Simulation summary

orthorhombic ordered Ga₀.₇₅Al₀.₂₅P₀.₅As₀.₅ [#25] (-1% uniaxial strain parallel to [001]) was studied in PET-OMat-S (machine-learned potential), where its volume equals 22 Å³ per atom.
Within r²SCAN, rhombohedral Mg₂Sn₃O₅ [#160] is found to have a density of states within about 0.2 eV of the Fermi level of 0.102 states/eV per atom.
MoAl [Cmmm] (+4.5% uniaxial strain along [100]) was studied in r²SCAN, where its density of states within about 0.2 eV of the Fermi level equals 0.600 states/eV per atom and its uniaxial stress, positive in tension equals 6.434 GPa.
Within GGA-PBEsol, tetragonal barium zirconate [#140] is found to have a computed band gap of 3.2 eV. As measured, BaZrO3 (cubic perovskite, Pm-3m) has a band gap of 5.33 eV.
Within r2SCAN+rVV10, orthorhombic W₄Ag₃ [#42] (remark: doubtful: it includes the strain energy of another functional's geometry) is found to have a formation energy of 0.5 eV per atom.
Within GGA-PBE, Ti3Co3Ge2Si [P-62m] (-1% biaxial strain in the (0001) plane) is found to have a spin polarisation near the Fermi level of 5.66 %, a largest spin moment on one atom of 0.122 μB, an energy relative to the unstrained cell of 2.445 meV/atom and a mean in-plane stress, positive in tension of -2.457 GPa.
tetragonal TaMoO₄ [#109] was studied in GGA-PBEsol, where its density equals 8.337 g/cm³, its mean distance to the nearest neighbour equals 1.982 Å, its lattice constant a equals 6.877 Å, its lattice constant c equals 5.743 Å and its mean distance from the Mo site to its 6 nearest neighbours equals 2.016 Å.
Within GGA-PBE, Sr2MnVO6 [P4/mmm] (on the lattice of Ca2MnVO6) is found to have a density of states within about 0.2 eV of the Fermi level of 0.211 states/eV per atom, a spin polarisation near the Fermi level of -27.22 % and a largest spin moment on one atom of 2.673 μB.
rhombohedral ordered ZnSe₀.₈₇₅Te₀.₁₂₅ [#160] was studied in GGA-PBEsol, where its formation energy equals -0.6 eV per atom.
cubic ordered BeSe₀.₇₅S₀.₂₅ [#215] was studied in PET-OMat-S (machine-learned potential), where its volume equals 17 Å³ per atom.
Within GGA-PBEsol, hexagonal ordered W₀.₇₅Mo₀.₂₅Se₁.₅Te₀.₅ [#187] (remark: doubtful: the gap is so narrow that the bands may be inverted) is found to have a mean electron effective mass of 0.76 electron masses.
Within PET-MAD-S 1.6+D3(BJ) (machine-learned potential), GaAuS3 [C2/c] is found to have a formation energy of -0.3 eV per atom.